Calculated properties

When the point defect Y$_{\mathrm{Mo}}$ in MoP (molybdenum phosphide) (P3m1, no. 156) (substituted fraction x = 1/18) is calculated with HSE06 hybrid DFT (remark: doubtful: it includes the strain energy of another functional's geometry), the substitutional energy is 0.64 eV.
When Sc4Bi4Te3Se (I4mm) is calculated with DFT (PBEsol) (remark: doubtful: the cell and its end members may not have kept one structure), the formation energy referenced to the P4/nmm phases of ScBiTe and ScBiSe is 13.66 meV/atom.
We ran r²SCAN+rVV10 on a (11$\bar{2}$0)-oriented surface of HfTi$_2$SiC$_4$ (P3m1, no. 156) (8.4 Å thick film) and found that its computed direct gap E$_g$,dir is 0.978 eV.
We ran PBEsol+SOC on Ni$_3$Cu$_5$ (Cmmm, no. 65) and found that its computed band gap is 0.00 eV.
When the point defect U$_{\mathrm{Au}}$ (q = 0) in UAuCu$_4$ (F$\bar{4}$3m, no. 216) (24-atom supercell) is calculated with DFT-LDA (remark: not the ground state), the electronic density of states near the Fermi level (within about 0.4 eV) is 1.163 states/eV per atom, the total spin magnetic moment of the cell is 0.000 μ_B and the maximum spin magnetic moment on a single atom is 0.000 μ_B.
We ran AK13 on Ba$_3$NiO$_4$ (R$\bar{3}$c, no. 167) and found that its computed E$_{LUMO}$ − E$_{HOMO}$ is 1.177 eV.
We ran MACE-MPA-0 (machine-learned potential) on the (110) surface of Ag3Cu7 (P4/mmm) (8.0 Å film) and found that its surface energy γ is 1.07 J m⁻².
We ran r²SCAN+SOC on the (010) surface of VMoAs4 (Cm) (6.5 Å film) and found that its electronic density of states near the Fermi level (within about 0.2 eV) is 0.379 states/eV per atom.